| Formula | Space group | System | Method | Remark | Result |
|---|---|---|---|---|---|
| GaAs (gallium(III) arsenide) | F-43m, No. 216 | As-site Bi at the 90° Ga-core Shockley partial, Burgers vector 1/6⟨112⟩, line along ⟨110⟩, glide plane (111), core structure: glide set, with the double-period reconstruction, one defect per 16.0 Å of line | dielectric-dependent r²SCAN hybrid on r²SCAN geometries | the same calculation in r2SCAN missed its lab check in Si | binding energy to the dislocation in charge state 0 (positive = attractive) 0.60 eV |
| SiC (silicon carbide) | P63mc, No. 186 | B_C at a 30° C-core Shockley partial on the (0001) basal plane, 4H polytype, Burgers vector 1/3⟨1-100⟩, line along ⟨11-20⟩, glide plane (0001), core structure: glide set, with its core atoms paired along the line, one defect per 12.3 Å of line | dielectric-dependent r²SCAN hybrid on r²SCAN geometries | the same calculation in r2SCAN missed its lab check in Si | binding energy to the dislocation in charge state -1 (positive = attractive) 0.91 eV |
| Si | Fd-3m | interstitial Cl at the 30° Shockley partial, Burgers vector 1/6⟨112⟩, line along ⟨110⟩, glide plane (111), core structure: glide set, with its core atoms paired along the line, one defect per 15.4 Å of line | DFT-r2SCAN | this method missed its lab check | defect–dislocation binding energy at EF = EV + 0.14 eV, positive for attraction 1.71 eV; defect–dislocation binding energy at EF = EV + 0.73 eV, positive for attraction 2.89 eV |
| Mo (molybdenum) | Im-3m, No. 229 | S interstitial at the 1/2⟨111⟩ edge dislocation, 1/2⟨111⟩(110) slip system, dislocation line along ⟨112⟩, one defect every 7.7 Å along the dislocation | r²SCAN on PBEsol geometries | this method missed its lab check in other metals | segregation energy to the dislocation, sign chosen so that positive means attraction 4.72 eV |
| GaN | P63mc | N vacancy at the threading screw (c-type) dislocation, Burgers vector [0001], line along [0001], lowest core structure found, one defect per 10.4 Å of line | HSE06 on r²SCAN geometries | the same calculation in r2SCAN missed its lab check in Si | defect–dislocation binding energy at EF = EV + 1.36 eV, positive for attraction 2.91 eV; defect–dislocation binding energy at EF = EV + 3.07 eV, positive for attraction 4.68 eV |